Simulation summary

## Nb2Zn3Al in R-3m
r2SCAN results
electrical resistivity of a square nanowire 8 nm wide at 300 K (r2SCAN, with any SOC correction): 53.0 uOhm cm
Drude relaxation time at 300 K (r2SCAN, with any spin-orbit correction): 13.2 fs
phonon-limited resistivity at 77 K from the Ziman formula (r2SCAN, including any spin-orbit correction): 3.99 uOhm cm
r²SCAN intraband plasma frequency with spin-orbit coupling correction, if any: 3.38 eV
d ln ρ$_{e}$-ph/dT at T = 300 K (r2SCAN, SOC-corrected where applicable): 0.377 % per K
ρ$_{max}$/ρ$_{min}$ over directions (r2SCAN, SOC-corrected where applicable): 1.04